| Crystal | System | Functional | Remark | Hole mass (harmonic mean over directions) [m_e] |
|---|---|---|---|---|
| Zr4S6TeSe | 2D form | PBEsol | doubtful: the gap is so narrow that the bands may be inverted | 0.158 |